DFT results

When a neutral As-site vacancy (V_As) (4-fold site) in LaCoAs2 [No. 139] (32-atom cell, from the pure elements) is calculated with r²SCAN (remark: doubtful: the cells may differ in a second way, such as a distortion that only some of them made, so their differences needn't come from the stated change), the E_form is 3.36 eV. We ran HSE06+D3(BJ) on a two-dimensional structure of Ni5AsTe2 [No. 139] (2 layers) and found that its calculated electronic band gap is 0.00 eV. When the (11-20) surface of MgNi4P2 [R-3m] (9.4 Å film) is calculated with HSE12, the work function φ is 4.76 eV. We ran BEEF-vdW on Y substituting for Hf (Y_Hf) in HfO2 [No. 29] (12.5% Y) and found that its net magnetic moment of the simulation cell (spin only) is 0.999 Bohr magnetons and its maximum local spin moment is 0.164 Bohr magnetons.